Computed values

Compound  Symmetry  Theory  Remark  net spin moment [Bohr magnetons per atom]
rhombohedral Ti2InSnC  R3m  r2SCAN  -  0.00
orthorhombic CsAg2VS4  Ama2  r²SCAN+rVV10  -  0.00
monoclinic Sr2SnGe3(PO4)6  Cm  PBEsol  -  0.00
rhombohedral Ti26Ta3Nb3N32  R32  r2SCAN  -  0.00
trigonal SrLuGa3S7  P31c  r²SCAN+rVV10  -  0.00
monoclinic LiSrCaAlO4  P2_1  r²SCAN+rVV10  -  0.00
orthorhombic Na2SO4  Fddd  r2SCAN  -  0.00
monoclinic Gd3Si2O6Cl5  C2/m  r2SCAN  the magnetic order is undecided  0.00